{"compound": "monoclinic CaTi₂Nb₄N₁₀", "space_group": "Cm, #8", "method": "r2SCAN", "energy above competing phases [meV/atom]": 44, "cohesive energy [eV/atom]": 6.27}